Simulation summary

compound  case  method  remark  result
vacant O site near the junction of SiO<sub>2</sub> with the (001) surface of Si  0.1 Å into the Si from interface 1, total charge +1, reaction: Si-H-Si → Si-Si + H on a nearby anion  r2SCAN + transition-state theory with a kT/h prefactor  one path at one site in one model; more than one step, with one saddle converged; not checked against measurements  log10 of the zero-point-corrected forward rate per second (at 125 °C) -3.2; log10 of the zero-point-corrected forward rate per second (at 400 °C) 3.6
Si dangling bond back-bonded to two C and one O near the SiO<sub>2</sub>/3C-SiC(001) interface  0.8 Å into the 3C-SiC from interface 1, total charge +1, reaction: Si-H + H on an anion → bare Si + H2  HISS + transition-state theory with a kT/h prefactor  one path at one site in one model; a higher saddle may be missing; the same calculation in HSE06 missed its lab check  log10 of the zero-point-corrected forward rate per second (at 125 °C) -2.9; log10 of the zero-point-corrected forward rate per second (at 400 °C) 3.8; log10 of the zero-point-corrected reverse rate per second (at 125 °C) -0.8; log10 of the zero-point-corrected reverse rate per second (at 400 °C) 5.0
Si(110) with a SiO<sub>2</sub> interlayer beneath HfO<sub>2</sub>  Si dangling bond (backed by three Si, a centre of the Pb family) near the interface, 0.8 Å into the Si from interface 4, the lower (110) face of Si against SiO2, total charge 0, reaction: Si• + H2 → Si-H + H  r2SCAN + transition-state theory with a kT/h prefactor  one path at one site in one model; the released atom ends up bonded, not free; the same calculation in HSE06 missed its lab check  log10 of the zero-point-corrected forward rate per second (at 125 °C) 7.2; log10 of the zero-point-corrected forward rate per second (at 400 °C) 9.8; log10 of the zero-point-corrected reverse rate per second (at 125 °C) 7.9; log10 of the zero-point-corrected reverse rate per second (at 400 °C) 10.2
threefold-coordinated Si atom bonded to two O and one Si near the interface of SiO<sub>2</sub> on Si<sub>0.75</sub>Ge<sub>0.25</sub>(110) strained to the in-plane lattice constant of Si  1.4 Å into the amorphous SiO2 from interface 1, total charge 0, reaction: Si-Cl + H2O → Si-OH + HCl  r2SCAN + transition-state theory with a kT/h prefactor  one path at one site in one model; a higher saddle may be missing; not checked against measurements  log10 of the zero-point-corrected forward rate per second (at 125 °C) -0.2; log10 of the zero-point-corrected forward rate per second (at 400 °C) 5.4; log10 of the zero-point-corrected reverse rate per second (at 125 °C) -1.9; log10 of the zero-point-corrected reverse rate per second (at 400 °C) 4.4
vacant O site near the boundary between Al<sub>2</sub>O<sub>3</sub> and GaN(0001)  1.1 Å into the amorphous Al2O3 from interface 1, the Ga face, (0001), of GaN against Al2O3, total charge +2, reaction: H in the O vacancy + H on a nearby anion → the vacancy + H2  r2SCAN + transition-state theory with a kT/h prefactor  one path at one site in one model; not checked against measurements  log10 of the zero-point-corrected forward rate per second (at 125 °C) 7.4; log10 of the zero-point-corrected forward rate per second (at 400 °C) 9.9; log10 of the zero-point-corrected reverse rate per second (at 125 °C) 7.9; log10 of the zero-point-corrected reverse rate per second (at 400 °C) 10.2
silicon dangling bond with two Si neighbors and one O neighbor, near the interface between Si(001) and HfO<sub>2</sub>  0.4 Å into the Si from interface 1, the upper (001) face of Si against HfO2, total charge 0, reaction: Si-H + NH3 → Si-NH2 + H2  r2SCAN+rVV10 + transition-state theory with a kT/h prefactor  one path at one site in one model; not checked against measurements  log10 of the zero-point-corrected forward rate per second (at 125 °C) -4.7; log10 of the zero-point-corrected forward rate per second (at 400 °C) 2.7
ordinary Si-Si bond in the interfacial region of SiO<sub>2</sub> on relaxed Si<sub>0.25</sub>Ge<sub>0.75</sub>(001)  0.7 Å into the Si0.25Ge0.75 from interface 2, total charge 0, reaction: Si-Si + HF → Si-F + H-Si  r2SCAN + transition-state theory with a kT/h prefactor  one path at one site in one model; an end point may not be fully relaxed; not checked against measurements  log10 of the zero-point-corrected forward rate per second (at 125 °C) -5.7; log10 of the zero-point-corrected forward rate per second (at 400 °C) 2.1; log10 of the zero-point-corrected reverse rate per second (at 125 °C) -8.2; log10 of the zero-point-corrected reverse rate per second (at 400 °C) 0.6
near-interface N-Ga3 dangling bond for HfO<sub>2</sub> on GaN(0001)  1.2 Å into the GaN from interface 2, the N face, (000-1), of GaN against HfO2, total charge +1, reaction: among the atoms of N-H + H on an anion, a step that breaks N-H and O-H and forms N-H and O-H  HSE06 + transition-state theory with a kT/h prefactor  one path at one site in one model; a more direct path may be much lower; not checked against measurements  log10 of the zero-point-corrected forward rate per second (at 125 °C) -3.1; log10 of the zero-point-corrected forward rate per second (at 400 °C) 3.7; log10 of the zero-point-corrected reverse rate per second (at 125 °C) -3.1; log10 of the zero-point-corrected reverse rate per second (at 400 °C) 3.7
near-interface As-Ga3 dangling bond for HfO<sub>2</sub> on GaAs(110)  1.2 Å into the GaAs from interface 2, the lower (110) face of GaAs against HfO2, total charge 0, reaction: As-H → bare As + H in a nearby bond  HISS + transition-state theory with a kT/h prefactor  one path at one site in one model; the bonds that change differ from those named; not checked against measurements  log10 of the zero-point-corrected forward rate per second (at 125 °C) -6.7; log10 of the zero-point-corrected forward rate per second (at 400 °C) 1.5; log10 of the zero-point-corrected reverse rate per second (at 125 °C) -6.8; log10 of the zero-point-corrected reverse rate per second (at 400 °C) 1.5
an As dangling bond (backed by one Al, one Ga and one In) near the interface of Al2O3 on As-terminated In0.5Ga0.5As(001)  1.0 Å into the In0.5Ga0.5As from interface 2, the lower As-terminated (001) face of In0.5Ga0.5As against Al2O3, total charge 0, reaction: As-H → bare As + H on a nearby anion  HISS + transition-state theory with a kT/h prefactor  one path at one site in one model; may include a change elsewhere in the stack; more than one step, with one saddle converged; not checked against measurements  log10 of the zero-point-corrected forward rate per second (at 125 °C) 0.5; log10 of the zero-point-corrected forward rate per second (at 400 °C) 5.8; log10 of the zero-point-corrected reverse rate per second (at 125 °C) 6.3; log10 of the zero-point-corrected reverse rate per second (at 400 °C) 9.2
Si₂Ge≡Si• defect at the SiO<sub>2</sub>/Si<sub>0.5</sub>Ge<sub>0.5</sub>(001) interface, Si<sub>0.5</sub>Ge<sub>0.5</sub> pseudomorphic to Si  0.8 Å into the Si0.5Ge0.5 from interface 2, total charge 0, reaction: Si-H + HF → Si-F + H2  RPBE + transition-state theory with a kT/h prefactor  one path at one site in one model; the reactants have a lower arrangement; not checked against measurements  log10 of the zero-point-corrected forward rate per second (at 125 °C) -1.6; log10 of the zero-point-corrected forward rate per second (at 400 °C) 4.5
dangling bond on an Al atom bonded to three N, near Si<sub>3</sub>N<sub>4</sub>/polar-Al<sub>0.25</sub>Ga<sub>0.75</sub>N interfaces  0.7 Å into the Al0.25Ga0.75N from interface 1, the metal face, (0001), of Al0.25Ga0.75N against Si3N4, total charge 0, reaction: Al-H → bare Al + H on a nearby anion  RPBE + transition-state theory with a kT/h prefactor  one path at one site in one model; not checked against measurements  log10 of the zero-point-corrected forward rate per second (at 125 °C) -11.2; log10 of the zero-point-corrected forward rate per second (at 400 °C) -1.1
an O vacancy near the interface of orthorhombic HfO2(100) on amorphous SiO2  0.3 Å into the orthorhombic HfO2 from interface 2, total charge +1, reaction: H in the O vacancy → the vacancy + H on a nearby anion  HSE06 + transition-state theory with a kT/h prefactor  one path at one site in one model; not checked against measurements  log10 of the zero-point-corrected forward rate per second (at 125 °C) -14.0; log10 of the zero-point-corrected forward rate per second (at 400 °C) -2.8; log10 of the zero-point-corrected reverse rate per second (at 125 °C) -0.2; log10 of the zero-point-corrected reverse rate per second (at 400 °C) 5.4
intact Al–O bond near the interface of non-crystalline Al<sub>2</sub>O<sub>3</sub> on a monolayer of MoS<sub>2</sub>  2.1 Å into the amorphous Al2O3 from interface 1, total charge 0, reaction: Al-O + H2 → Al-H + H-O  RPBE + transition-state theory with a kT/h prefactor  one path at one site in one model; may include a change elsewhere in the stack; not checked against measurements  log10 of the zero-point-corrected forward rate per second (at 125 °C) -8.0; log10 of the zero-point-corrected forward rate per second (at 400 °C) 0.8
regular Al–O bond near the interface between amorphous Si<sub>3</sub>N<sub>4</sub> and amorphous Al<sub>2</sub>O<sub>3</sub> on top of it  1.1 Å into the amorphous Al2O3 from interface 1, total charge 0, reaction: Al-O + H2 → Al-H + H-O  HISS + transition-state theory with a kT/h prefactor  one path at one site in one model; not checked against measurements  log10 of the zero-point-corrected forward rate per second (at 125 °C) -7.1; log10 of the zero-point-corrected forward rate per second (at 400 °C) 1.3; log10 of the zero-point-corrected reverse rate per second (at 125 °C) 6.2; log10 of the zero-point-corrected reverse rate per second (at 400 °C) 9.2
a Ga dangling bond (backed by three N) near the interface of Al2SiO5 on GaN(0001)  0.9 Å into the GaN from interface 1, the Ga face, (0001), of GaN against Al2SiO5, total charge 0, reaction: Ga-H → bare Ga + H on a nearby anion  r2SCAN + transition-state theory with a kT/h prefactor  one path at one site in one model; not checked against measurements  log10 of the zero-point-corrected forward rate per second (at 125 °C) -12.3; log10 of the zero-point-corrected forward rate per second (at 400 °C) -1.8